Simulation summary

PdPt3Te4 [Cm] / PBE+D3(BJ) / lattice parameter a: 13.21 Å / unit-cell edge length b: 3.979 Å / unit cell dimension c: 6.870 Å / ρ: 11.22 g/cc / average nearest-neighbor distance: 2.604 Å / interaxial angle β in the conventional cell: 99.98 °
Ca2ZrHfO6 [Fm-3m] / HSE06@PBE / theoretical direct band gap: 5.394 eV
HfZrSiGeO8 [I-4m2], (001) biaxial strain, ε_∥ = +3.6%, ε_⊥ = 0 / DFT-r2SCAN / electron band mass: 2.48 mₑ
thallium bromide [F-43m], fixed TlCl cell / DFT-r2SCAN / electron band mass: 0.62 mₑ [measured: unstrained TlBr (Pm-3m): electron mass 0.52 m_e (polaron mass, cyclotron resonance)]
Ge3C2 [Imm2], pressure: 16 GPa / DFT (LDA) / cell volume per atom: 12 A^3/atom
CoZnOS [P3m1] / DFT-PBEsol / formation energy: -0.6 eV atom⁻¹
Nb2MoWFe8 [P3m1] / DFT-r2SCAN / DOS near E_F (about ±0.4 eV): 0.950 states/eV per atom / degree of spin polarisation around E_F: 13.57 % / largest on-site spin moment: 2.483 μB
NbWS4 [Cm] / DFT-PBE / DOS near E_F (about ±0.2 eV): 0.438 states/eV per atom
KLaCrO3 [C2] / DFT-PBEsol / magnetization M: 0.0 μB per atom
NiCo2Si6 [P-3m1] / DFT-PBEsol / cell volume per atom: 13 A^3/atom
potassium tritelluride [Pnma] / PET-OMAD-S (machine-learned potential) (remark: doubtful) / formation energy: -0.7 eV atom⁻¹
Zn2PI [R-3m] / MACE-MPA-0 (machine-learned potential) / elastic tensor component C11: 84.57 GPa / elastic tensor component C12: 41.23 GPa / elastic tensor component C13: 22.92 GPa / elastic tensor component C33: 81.16 GPa / elastic tensor component C44: -2.44 GPa
SnCdO2, nanosheet / DFT-PBEsol (remark: without LO-TO splitting) / highest phonon wavenumber at q = 0 (without LO–TO splitting): 522 cm-1
Ni8Ge3Si5 [Pm], (001) biaxial strain, ε_∥ = -2.25%, ε_⊥ = 0 / DFT (LDA) / DOS near E_F (about ±0.4 eV): 0.278 states/eV per atom
InAlO3 [I4/mcm] / MACE-MPA-0 (machine-learned potential) / formation energy: -2.3 eV atom⁻¹
SnSi3O8 [C2/m], (100) plane strained biaxially by +1% / WC / cell volume per atom: 9 A^3/atom